Simulation summary

At the r2SCAN+rVV10 level, TlTaSe2 in P-6m2 shows a crystal density of 9.20 g/cm³, an energy relative to competing phases of 33 meV/atom, a cohesive energy Ec of 4.78 eV atom⁻¹ and a density of states at the Fermi level of 0.45 per eV per atom.